First-principles data

Crystal  Space group  Case  Theory  Remark  Result
Cu substituting for Ru at the Σ5 (210)[001] symmetric tilt grain boundary in CsCl-type RuAl  -  substituting for Ru 2.8 Å from the boundary plane, one solute atom per 1.19 nm²  DFT-r2SCAN  not checked against measurements  segregation energy relative to a substitutional site in bulk RuAl (negative = favorable segregation) 0.27 eV
N2O* → N2* + O* step on iridium(111) carrying 2.5 preadsorbed N,N'-dimethylacetamidinate (Me-amd) ligands per nm²  -  1.61 nm² cell, Me-amd: N,N'-dimethylacetamidinate  r²SCAN+rVV10//rev-vdW-DF2  the same calculation in rev-vdW-DF2 missed its lab check on clean surfaces' barriers; the clean surface's cell may differ in width  ΔE_a,app (covered − clean), with gas-phase reference states -0.49 eV
a-InZnO (In:Zn = 1:5)  -  Zn atom (bonded to 5 O at 2.03 to 2.28 Å), defect-free, quenched sample 5  HSE06 on r²SCAN geometries  such values missed their lab check; a learned potential made the glass  ⁶⁷Zn C_Q 18.0 MHz
rutile GeO2:Ti (P42/mnm) with Ti_Ge on 4.17% of Ge sites, 1.5×10²¹ cm⁻³  -  periodic array of neutral dopants, at the undoped r2SCAN lattice, no spin-orbit coupling  HSE06 on r²SCAN geometries  not checked against measurements  mean energy of the third-lowest Ti d level in the conduction band (above the valence band edge) 7.21 eV; bottom of the third-lowest Ti d level in the conduction band (above the valence band edge) 7.10 eV; top of the third-lowest Ti d level in the conduction band (above the valence band edge) 7.40 eV; filling of the third-lowest Ti d level in the conduction band 0.0 %; share on Ti of the third-lowest Ti d level in the conduction band 38 %
gas-phase proton-transfer reaction SiF(OH)3 + H2O → Si(OH)4 + HF  -  -  r²SCAN-D4//ωB97X-D3(BJ)  -  298 K reaction enthalpy 41.1 kJ/mol
amorphous SiO2 with a surface OH density of 4.1 nm⁻²  -  C atom (in a molecule with no bond to the surface; bonded to O and 3 C) of intact adsorbed tBuOH, coverage 0.69 per nm²  r²SCAN ΔSCF on r²SCAN+rVV10 geometries  its lab check passed, but had no case like this; one small patch, and a learned potential made the glass; the surface is metastable, as it has a lower form  C 1s core-level binding energy (CLBE, from the surface's pre-adsorption vacuum level, aligned to one measured peak) 292.33 eV
Ni(tmeda)Cl adsorbed on Al-terminated NiAl(100)  -  tmeda: tetramethylethylenediamine  optB88-vdW//rev-vdW-DF2  the same calculation in rev-vdW-DF2 missed its lab check  formation energy referenced to solid Ni and gas-phase CH4, NH3, HCl and H2 1.37 eV
RhF6···HCOOH precursor complex on the gas-phase protolysis pathway to Rh(HCOO)F5 + HF  -  quartet  ωB97X-D3(BJ)  -  H-F bond distance (bond that forms during the reaction) 1.06 Å; hydrogen-fluorine bond order from Mayer analysis for the bond that the reaction forms 0.65
orthorhombic N5Ta3  Cmcm, #63  substitutional Gd on the Ta site, on the 4c site with 6 N neighbours at a mean 2.08 Å  DD-RSH-CAM  this charge state isn't settled  nearest-neighbour Gd–N distance, charge state +2 2.31 Å; off-center displacement of Gd (charge state +2) 0.30 Å; nearest-neighbour Gd–N distance, charge state +1 2.30 Å; off-center displacement of Gd (charge state +1) 0.27 Å; nearest-neighbour Gd–N distance, charge state -2 2.21 Å; off-center displacement of Gd (charge state -2) 0.02 Å
(100)-(2×1) Si0.5Ge0.5 with one F on each dimer atom  -  etch step (*Ge)(*Si)(*SiF)GeF + F(g) → (*Ge)(*Si)GeF2 + *SiF• (F• breaking the Ge-Si dimer bond, from the Ge side), at a site where one Ge atom starts bonded to F at 1.74, Si at 2.40, Si at 2.47, Ge at 2.44 Å, 1.22 nm² cell  HSE06-D3(BJ)//r²SCAN+rVV10 with a ωB97M-V cluster correction  r2SCAN+rVV10 missed its lab check on barriers; a barrierless path may exist; a lower path may exist; any barrier to the etchant's arrival is left out; its electronic state is in doubt; one random arrangement of the alloy; semilocal DFT tends to lower or remove radicals' barriers; the saddle covers only a later part of the step  TS energy relative to separated reactants -2.48 eV
non-crystalline In–Ga–Zn oxide with [In]:[Ga]:[Zn] = 5:1:3  -  In atom (with a share of the trapped electrons; neighbours O at 2.12, 2.13, 2.15 and 2.36 Å; nearest metal In at 2.90 Å; 1.72 Å from the defect) at an O vacancy holding one H (charge -1; as H on metal; the missing O was bonded to 4 In; nearest metals In at 1.7 Å, In at 1.8 Å, In at 2.2 Å, In at 2.4 Å and Zn at 3.2 Å)  LAK ΔSCF on r²SCAN geometries  not checked against measurements; a learned potential made the glass; it may ionize in a larger cell; metals trap two of the electrons, and in HSE06 such forms are almost never as stable as charge +1; without the cell's charged background, about 0.2 eV higher per unit of positive charge  In 3d XPS binding energy shift vs. the mean over In atoms in the defect-free film -0.36 eV
β-Si3N4(0001) functionalized with 6.0 NH2 and 6.0 NH per square nanometer  -  reaction N-TaCl4* + N2H4 → N-TaCl3(NHNH2)* + HCl (co-reactant's ligand exchange; following N-H* + TaCl5 → N-TaCl4* + HCl; the grafted Ta is bonded to one N of the surface; one surface proton has also moved), 1.50 nm² cell  rev-vdW-DF2//r²SCAN+rVV10  not checked against measurements  adsorption energy E_ads of the reactant (negative = exothermic) -0.92 eV; energy of the separated products relative to the separated reactants for the best site identified 0.44 eV
otherwise clean Si0.25Ge0.75(001)-2×1  -  band of the bend of SiH bonded to two Ge and Si (the lower in wavenumber of 2 such; one mode per cell) at the reacting site before the step H* + H* → H2(g) (at neighbouring atoms of two dimers in one row (Si-H and Si-H)), 2.5 nm² cell  rev-vdW-DF2  -  harmonic vibrational frequency 532 1/cm
amorphous Ga2O3  -  Ga atom (neighbours O at 1.82, 1.85, 1.88 and 1.88 Å; nearest metal Ga at 2.90 Å; 3.18 Å from the defect) at an O vacancy with one H 2.5 Å away (charge 0; as H on metal; the missing O was bonded to 3 Ga; the metals nearest to the vacant site are Ga at 1.8 Å, Ga at 1.8 Å, Ga at 2.5 Å, Ga at 3.1 Å and Ga at 3.4 Å)  LAK on r²SCAN geometries  a learned potential made the glass; this form is never the stable one in HSE06  s-orbital spin population in the atom's PAW sphere 0.005 electrons; atomic p spin population (PAW sphere) 0.006 electrons; on-site d spin population (PAW sphere) 0.001 electrons
a-InZnO (In:Zn = 1:2)  -  O atom (bonded to 2 In and 3 Zn at 2.07 to 2.31 Å), defect-free, quenched sample 4  DFT-r2SCAN  such values missed their lab check; a learned potential made the glass  oxygen-17 quadrupolar coupling C_Q 2.63 MHz; EFG tensor asymmetry 0.38
cubic O3Y2  -  substitutional Hf on the Y site neighboring interstitial O, charge -1, on the Y site with 6 O at 2.25 to 2.33 Å, atom: O with 1 Hf at 2.06 Å, 3 Y at 2.26 to 2.29 Å and 4 O at 2.50 to 2.66 Å, part of the defect  DFT-r2SCAN  -  O Bader charge q (ground state) -1.36 e; Δq_Bader(O) relative to the pristine bulk 0.11 e
rs-AlN with 4.17 cation% Be and 4.17 cation% Si  -  stress-free, one quasi-random Al44Be2Si2N48 cell  HSE06 on r²SCAN+rVV10 geometries  not checked against measurements  valence-band-edge shift from the wurtzite phase, referenced to the anions 0.77 eV; lowest unoccupied level relative to that of the wurtzite phase, aligned at the anions 0.62 eV
hydroxylated anatase TiO2 (001) facet with 4.7 singly coordinated OH groups per nm²  -  O atom (in C2H7O3Ti; bonded to C and Ti) of the adsorbed product of the step O-Ti(OMe)3* + H2O → O-Ti(OH)(OMe)2* + MeOH (earlier: Ti(OMe)4 monomer binds at O-H and loses OMe as MeOH), coverage 0.78 per nm²  HSE06 ΔSCF on r²SCAN+rVV10 geometries  its lab check passed, but had no case like this; the real surface's full reconstruction is left out; the product may have lower forms  O 1s core-level binding energy (CLBE, from the surface's pre-adsorption vacuum level, aligned to one measured peak) 536.82 eV; oxygen 1s core-electron binding energy shift (ΔCEBE) from the same level in the substrate 1.06 eV
bare Rh(111)  -  surface Rh atom (bonded to 9 Rh, and to C of the adsorbate; 0.1 Å above the adsorbate-free surface's top heavy atom; one of 2 alike) beside intact adsorbed Pt(MeCp)Me3, coverage 1.01 per nm²  PBEsol ΔSCF on r²SCAN+rVV10 geometries  its lab check passed, but had no case like this; partly dissociated, with a bond stretched by over 18%  binding energy of the Rh 3d5/2 photoemission line (zero at the Fermi level, calibrated using one measured line) 306.89 eV; rhodium 3d5/2 core-electron binding energy shift (ΔCEBE) from the same level in the substrate -0.32 eV
CoAl  Pm-3m  in biaxial tension in (100), equal strains in the plane, free along its normal  DFT-PBEsol  past the first instability in r2SCAN  average biaxial true stress at 6% equibiaxial strain 17.6 GPa; average biaxial true stress at 8% equibiaxial strain 21.9 GPa; average biaxial true stress at 10% equibiaxial strain 25.4 GPa; average biaxial true stress at 12% equibiaxial strain 28.2 GPa; average biaxial true stress at 14% equibiaxial strain 30.2 GPa; average biaxial true stress at 16% equibiaxial strain 31.4 GPa
Ta4N5  I4/m  Ir on N's site, the lowest of the inequivalent sites  DFT-r2SCAN  -  Bader charge on Ir -0.97 e; Ir site moment, m(Ir) 0 Bohr magnetons; relaxation volume 8.2 Å3; minimum Ir-N distance 2.47 Å; minimum Ir-Ta distance 2.52 Å
wurtzite GaN  -  substitutional As on the N site neighboring interstitial Ga, in its lowest form at each charge  DFT-HSE06  not checked against measurements  (+3/+1) defect level above the top of the valence band 2.02 eV; rate of change with pressure of E_T − E_V for the (+3/+1) level 19 meV/GPa; rate of change with pressure of E_C − E_T for the (+3/+1) level 19 meV/GPa
the reaction CH2CCHN* → CH2CCN* + H* on Al/Cu-terminated θ-CuAl2(101)  -  -  harmonic transition-state theory on optB88-vdW//rev-vdW-DF2  the same calculation in rev-vdW-DF2 missed its lab check on barriers; the surface itself rearranges  log₁₀ of the forward rate constant k_f (s⁻¹) at 200 °C -0.2; log₁₀ of the forward rate constant k_f (s⁻¹) at 300 °C 2.2; log₁₀ of the forward rate constant k_f (s⁻¹) at 400 °C 3.9; lg(k_rev/s⁻¹) at 300 °C, site-normalised, unit coverages 7.0
pristine p(2×2)-reconstructed Ge(100) with buckled dimers  -  Al atom (bonded to 3 Cl, and to Ge of the surface) of intact adsorbed AlCl3, coverage 0.78 per nm²  PBEsol ΔSCF on r²SCAN+rVV10 geometries  not checked against measurements  E_B(Al 2p3/2) − E_B(Al 2p3/2 of Al bonded to 3 Cl in gas-phase AlCl3) -3.54 eV